formula	space group	theory	volume [Å³ per atom]
TaZn	Pmna	DFT-r2SCAN	15.6